First-principles data

At the r²SCAN level, the Ag_i defect in m-HfO2 (charge +3, atom: O with 1 Ag at 1.97 Å and 3 Hf at 2.16 to 2.25 Å, 2.0 Å from the defect) shows a ground-state q_Bader(O) of -1.13 e and a defect-induced change in the Bader charge on oxygen of 0.16 e. According to r²SCAN, an O atom (bonded to 1 In, 1 Ga and 1 Zn; 2.76 Å from the defect) at an O vacancy holding two H (charge 0; as two H on metals; the missing O was bonded to 2 In, 1 Ga and 1 Zn; nearest metals Ga at 1.8 Å, In at 2.2 Å, In at 2.3 Å, Zn at 2.3 Å and In at 3.6 Å) in amorphous InGaZnO4 cooled from the melt at 270 K/ps (remark: such values missed their lab check; a learned potential made the glass) has a C_Q (e²qQ/h) of ¹⁷O of -2.56 MHz and a quadrupolar asymmetry parameter ηQ of 0.86.